First-principles data

Within DFT (r2SCAN), La8N5 (C2/m) is found to have a logarithmic derivative of the magnetic moment with respect to volume of 0.16 and a bulk modulus under hydrostatic loading of 62.8 GPa.